{"compound": "TiNbO4", "space_group": "I-4m2, tetragonal", "method": "PBEsol", "remark": "doubtful", "electronic DOS in a window of about ±0.4 eV centered on the Fermi energy [states/eV per atom]": 0.520, "spin polarization ratio near the Fermi energy [%]": 50.59}